Calculations on the (100) surface of BaRhB [P4/nmm] (9.7 Å film) with DFT-r2SCAN (remark: doubtful) yield a density of states within about 0.2 eV of the Fermi level of 0.654 states/eV per atom.
Calculations on IrCo2Ga(110) surface [F-43m] (4.1 Å thick) with DFT-r2SCAN yield a density of states within about 0.2 eV of the Fermi level of 0.592 states/eV per atom and a largest spin moment on one atom of 2.165 μB.
With BEEF-vdW, we obtain for a 2D sheet of Sb3Se4 [C2/m] (thickness 1 layer) a density of states within about 0.2 eV of the Fermi level of 0.233 states/eV per atom.
With DFT-HSE06, we obtain for the (100) surface of La2Au2Ga [P4/mbm] (11.8 Å film) a density of states within about 0.2 eV of the Fermi level of 0.645 states/eV per atom.
Calculations on UAsTe(100) surface [P4/nmm] (6.1 Å thick) with PBEsol+SOC yield a density of states within about 0.2 eV of the Fermi level of 2.001 states/eV per atom, a largest spin moment on one atom of 2.087 μB and a largest orbital moment on one atom, in size of 2.838 μB.
Calculations on FePtPdNi(11-20) surface [R3m] (6.7 Å thick) with DFT-HSE06 yield a density of states within about 0.2 eV of the Fermi level of 0.318 states/eV per atom, a spin polarisation near the Fermi level of -6.04 % and a largest spin moment on one atom of 3.427 μB.
Calculations on Co5InAl4(101) surface [P4/mmm] (11.1 Å thick) with HISS yield a density of states within about 0.2 eV of the Fermi level of 0.231 states/eV per atom, a spin polarisation near the Fermi level of 1.88 % and a largest spin moment on one atom of 1.939 μB.
With rVV10, we obtain for a sheet of ZrVTe4 [P2/m] (1 layer) (remark: doubtful) a density of states within about 0.2 eV of the Fermi level of 0.589 states/eV per atom and a spin polarisation near the Fermi level of 64.54 %.
Calculations on a (110) surface slab of AuCu2Zn (~9 Å slab cut parallel to the {101} planes of the tetragonal parent structure) with DFT-HSE06 (remark: doubtful) yield a density of states within about 0.2 eV of the Fermi level of 0.251 states/eV per atom.
Calculations on La3Cu2Zn7(100) surface [C2/m] (13.2 Å thick) with DFT-HSE06 yield a density of states within about 0.2 eV of the Fermi level of 0.471 states/eV per atom.
Calculations on ZrAu2(110) surface [I4/mmm] (10.0 Å thick) with DFT-r2SCAN yield a density of states within about 0.2 eV of the Fermi level of 0.433 states/eV per atom.
Calculations on Y3AuZn2(110) surface [P4/mmm] (10.0 Å thick) with DFT-PBEsol yield a density of states within about 0.2 eV of the Fermi level of 0.832 states/eV per atom.
With HSEsol, we obtain for Sc4CP2(100) surface [Pbam] (12.9 Å thick) a density of states within about 0.2 eV of the Fermi level of 0.536 states/eV per atom.
With r2SCAN+D3(BJ)-ATM, we obtain for RuRh5Al6(001) surface [Immm] (12.6 Å thick) a density of states within about 0.2 eV of the Fermi level of 0.330 states/eV per atom.
Calculations on YCu4As2(100) surface [P42/mnm] (3.7 Å thick) with DFT-r2SCAN yield a density of states within about 0.2 eV of the Fermi level of 0.442 states/eV per atom.
With DFT-PBEsol, we obtain for a (10-10) surface slab of BaCu2Al (slab thickness of about 7 Å, indexed in the ordered cell, Cu atoms nearest the surface replaced with Au) (remark: doubtful) a density of states within about 0.2 eV of the Fermi level of 0.535 states/eV per atom.
Calculations on the (101) surface of NbPd [P4/mmm] (11.5 Å film) with SCAN+rVV10 yield a density of states within about 0.2 eV of the Fermi level of 0.962 states/eV per atom.
With DFT-HSE06, we obtain for the (010) surface of ScZr2Au6 [C2/m] (23.0 Å film) a density of states within about 0.2 eV of the Fermi level of 0.352 states/eV per atom.
With DFT-HSE06, we obtain for the (110) surface of TiTaIr2 [P4/mmm] (10.2 Å film) a density of states within about 0.2 eV of the Fermi level of 0.509 states/eV per atom.
Calculations on Ga2Sn2Bi(101) surface [I4/mmm] (3.8 Å thick) with WC yield a density of states within about 0.2 eV of the Fermi level of 0.683 states/eV per atom.
With DFT-r2SCAN, we obtain for Ir3Rh(100) surface [I4/mmm] (9.5 Å thick) a density of states within about 0.2 eV of the Fermi level of 1.088 states/eV per atom.
With PBEsol+SOC, we obtain for NdRuAsO [P4/nmm] a density of states within about 0.2 eV of the Fermi level of 1.542 states/eV per atom, a largest spin moment on one atom of 2.824 μB and a largest orbital moment on one atom, in size of 2.272 μB.
Calculations on Ag8Sb [I4/mmm] with DFT-PBEsol yield a density of states within about 0.2 eV of the Fermi level of 0.277 states/eV per atom.
Calculations on Ti2InN MAX phase(10-10) surface (5.3 Å thick) with DFT-r2SCAN yield a density of states within about 0.2 eV of the Fermi level of 0.810 states/eV per atom.